First-principles data

| Compound | Case | Method | Remark | Result |
|---|---|---|---|---|
| Cl-terminated Si(001)-(2×1) | reaction GeCl2(g) + Cl* → GeCl3* (insertion in a surface bond) at a surface Si atom, 2.36 nm² cell | r²SCAN+rVV10 | not checked against measurements | activation barrier (from the adsorbed state) 0.84 eV; transition-state energy (relative to the separated reactants) 0.50 eV; reverse barrier 0.87 eV; overall barrier (largest rise from any state to a later one) 0.84 eV |
| α-cristobalite SiO2(101) with 4.9 single silanols per nm² | reaction Mo(CO)6 → Mo(CO)5* + CO (neutral ligand's displacement), 1.63 nm² cell | HSE06-D3(BJ)//r²SCAN+rVV10 | not checked against measurements | activation barrier (from the adsorbed state) 1.34 eV; transition-state energy (relative to the separated reactants) 0.73 eV; reverse barrier (from the adsorbed products) 0.59 eV; overall barrier (largest rise from any state to a later one, desorption included) 1.34 eV |
| Si0.5Ge0.5(100) 2×1 with a single H bonded to each dimer atom | etch step (*Ge)2(*SiH)GeH + HF(g) → (*Ge)2GeHF + *SiH2 (HF breaking the Ge-Si dimer bond), 1.22 nm² cell | RPBE//r²SCAN+rVV10 | r2SCAN+rVV10 missed its lab check on barriers; one random arrangement of the alloy | activation barrier (from the adsorbed state) 1.45 eV; transition-state energy (relative to the separated reactants) 1.49 eV; reverse barrier 1.61 eV; overall barrier (largest rise from any state to a later one) 1.49 eV |